First-principles data

Formula; Space group; Case; Method; Mean σ_iso(²⁹Si) [ppm]
SbSi6N7; P31c; element: Si; r2SCAN-L; 352